Computed values

| crystal | symmetry | method | quadrupole coupling size (Zn) [MHz] | highest NQR line (Zn) [MHz] | field gradient Vzz (In) [×10²¹ V/m²] | field gradient's asymmetry (In) | quadrupole coupling size (In) [MHz] | highest NQR line (In) [MHz] |
|---|---|---|---|---|---|---|---|---|
| CaAg4ZnIn2 | R-3m | r²SCAN | 0.766 | 0.230 | 7.56 | 0.00 | 141 | 23.5 |